At the PET-OMat-S (machine-learned potential) level, a neutral Zr antisite on the Ti site in ordered Zr0.5Ti0.5O2 (Pnc2) (24-atom cell, from the pure elements) shows an energy of formation of -1.05 eV.